- antifluorite Mg2Ge: PBE single-crystal elastic constant C11 105.7 GPa, single-crystal elastic constant C12 19.75 GPa, single-crystal elastic constant C44 -23.82 GPa; vs experimental value: C11 118 GPa (single crystal, 298 K, adiabatic), C12 23 GPa (single crystal, 298 K, adiabatic), C44 46.5 GPa
- tantalum vanadium nitride TaVN2 (space group P3m1): PET-OMAD-S (machine-learned potential) single-crystal elastic constant C11 230.0 GPa, single-crystal elastic constant C12 243.8 GPa, single-crystal elastic constant C13 227.2 GPa, single-crystal elastic constant C33 434.6 GPa, single-crystal elastic constant C44 -445.2 GPa
- sodium zinc arsenide NaZn4As3 (space group P4/mmm): PET-OMAD-S (machine-learned potential) (remark: doubtful: the cell is unstable against strain in DFT) single-crystal elastic constant C11 98.24 GPa, single-crystal elastic constant C12 10.66 GPa, single-crystal elastic constant C13 19.56 GPa, single-crystal elastic constant C33 57.70 GPa, single-crystal elastic constant C44 -6.71 GPa
- Zn6O4SeS (space group P-3m1): SevenNet-0 (machine-learned potential) single-crystal elastic constant C11 190.4 GPa, single-crystal elastic constant C12 146.8 GPa, single-crystal elastic constant C13 107.3 GPa, single-crystal elastic constant C33 230.4 GPa, single-crystal elastic constant C44 28.00 GPa